Compound & Symmetry & Case & Method & Remark & Result \\
\hline
Al2PAs & R-3m & +1.6% biaxial strain in the (0001) plane & PBEsol & - & density of states within about 0.2 eV of the Fermi energy 0.340 states/eV per atom; energy difference ΔE with respect to the unstrained lattice 3.662 meV per atom; avg. in-plane stress (+ = tension) 2.129 GPa \\
Ba2CuO2F2 & I4/mmm, no. 139 & +3.6% [110]/[001] shear strain & r²SCAN+D3(BJ) & - & density of states within about 0.2 eV of the Fermi energy 0.105 states/eV per atom; energy difference ΔE with respect to the unstrained lattice 1.661 meV per atom; τ_shear 0.937 GPa \\
Y4RuNi3 & P4/mmm & - & HSE06 & - & density of states within about 0.2 eV of the Fermi energy 0.474 states/eV per atom \\
HfRhP (hafnium rhodium phosphide) & P-62m, no. 189 & - & WC & - & density of states within about 0.2 eV of the Fermi energy 0.410 states/eV per atom \\
Mn2RhB2 & Cmmm & +1.5% shear strain between [010] and [001] & vdW-DF-cx & - & density of states within about 0.2 eV of the Fermi energy 0.684 states/eV per atom; spin polarization around the Fermi energy -11.78 %; maximum atom-resolved spin moment 2.551 Bohr magnetons \\
intermetallic MoZn & P21/m, no. 11 & - & optB88-vdW & - & density of states within about 0.2 eV of the Fermi energy 0.457 states/eV per atom; mean magnitude of the group velocity on the Fermi surface 4.193 10⁵ m/s \\
intermetallic Lu2Zr2Ag & I4/mmm, no. 139 & - & r²SCAN+SOC & - & density of states within about 0.2 eV of the Fermi energy 1.222 states/eV per atom \\
NiAlGe (nickel aluminum germanide) & F-43m, no. 216 & - & rev-vdW-DF2 & - & density of states within about 0.2 eV of the Fermi energy 0.355 states/eV per atom; mean magnitude of the group velocity on the Fermi surface 8.724 10⁵ m/s \\
Ni2Zn2Ge (nickel zinc germanide) & P-3m1, no. 164 & - & LDA+SOC & doubtful: the average over energy may be far from the value at the Fermi level itself, and can even change the other way & density of states within about 0.2 eV of the Fermi energy 0.438 states/eV per atom \\
intermetallic TiNbMoRu & F-43m, no. 216 & - & PBEsol+SOC & - & density of states within about 0.2 eV of the Fermi energy 0.773 states/eV per atom \\
IrNiGeSi & Pmc21, no. 26 & - & PBEsol & - & density of states within about 0.2 eV of the Fermi energy 0.343 states/eV per atom; Voigt–Reuss–Hill shear modulus 77.34 GPa; Young's modulus (Voigt–Reuss–Hill average) 204.2 GPa; Poisson's ratio νH in the Hill approximation 0.320; vL (polycrystal) 5.232 km/s; speed of sound (shear waves, polycrystal) 2.692 km/s \\
Ca3PdAl3Ge2 & P-62m & - & WC & doubtful & density of states within about 0.2 eV of the Fermi energy 0.406 states/eV per atom \\